Computed values

Compound, Symmetry, Case, Theory, Remark, avg. 1NN shell distance (Cu site) [Å]
Cu3Sn4GeO8, Pm, at 3 GPa, rev-vdW-DF2, doubtful: a label or description may not fit the structure that was computed, 2.135
BiCu5O5, C2/m, -, r²SCAN, -, 2.162
Ca3Cu4In2, C2/m, -, r²SCAN, -, 2.849
BiCu3Se4, C2/m, -, PBEsol, -, 2.518